r2SCAN+U gives tetragonal BaSrMn2O5 (space group P4/mmm) a one-dimensional r.m.s. amplitude of vibration of barium atoms at 0 K of 0.035 Å, a one-dimensional r.m.s. amplitude of vibration of strontium atoms at 0 K of 0.037 Å, a one-dimensional r.m.s. amplitude of vibration of manganese atoms at 0 K of 0.036 Å and a one-dimensional r.m.s. amplitude of vibration of oxygen atoms at 0 K of 0.057 Å. r2SCAN predicts that 2H-copper gallium oxide has a highest longitudinal-optic (LO) polar mode frequency of 755 cm⁻¹.